Simulation summary

1. Cd6STe5 in Cm: PBE energy of formation -0.47 eV per atom
2. ZnAl in Cm, (001)-plane biaxial strain: -1%: PBE volume 15.8 Å³ per atom
3. GaAlSb2 in P3m1: PET-OMAD-S (machine-learned potential) lowest optical phonon at the zone centre (negative if imaginary) 29.47 cm⁻¹
4. MgZn4S3Se2 in R3m, [1-100] axis strained uniaxially by -1.2%: PBE lattice constant c 48.77 Å, density 4.074 g/cm³, mean distance to the nearest neighbour 2.399 Å, shortest distance from S to its first shell of neighbours 2.353 Å, longest distance from S to its first shell of neighbours 2.471 Å, mean transverse strain 0.367 %
5. VW3 in Cmmm, (010)-plane biaxial strain: +2.4%: AM05 density of states within about 0.2 eV of the Fermi level 0.479 states/eV per atom, mean Fermi velocity 5.953 10⁵ m/s, energy relative to the unstrained cell 23.53 meV/atom, mean in-plane stress, positive in tension 10.18 GPa
6. Cu2In2S3Se in C2, (001)-plane biaxial strain: -0.5%: SevenNet-l3i5 (machine-learned potential) energy relative to the unstrained cell 0.275 meV/atom, mean in-plane stress, positive in tension -0.388 GPa
7. HfP2S6 in Fdd2, +1% biaxial (001) strain at constant perpendicular cell length: PBEsol mean electron mass 1.61 electron masses
8. Be12Ni in I4/mmm: PW91 (remark: doubtful: the average over energy may be far from the value at the Fermi level itself, and can even change the other way) density of states within about 0.4 eV of the Fermi level 0.168 states/eV per atom